Calculated properties

Task: estimate the rVV10 result for an isolated sheet of tetragonal Ta5Te2 [I4/mmm, no. 139] (1 ML).
Answer: E_vac − EF 4.01 eV